Calculations on ordered RuGe0.2Si0.8 (P4/mmm) with DFT-r2SCAN yield a mean atoms-in-molecules (AIM) charge on Ru of -0.69 e, a mean atoms-in-molecules (AIM) charge on Ge of 0.38 e and a mean atoms-in-molecules (AIM) charge on Si of 0.77 e.

Calculations on MnCr5 (C2/m) with DFT-r2SCAN yield a mean atoms-in-molecules (AIM) charge on Cr of 0.02 e and a mean atoms-in-molecules (AIM) charge on Mn of -0.12 e.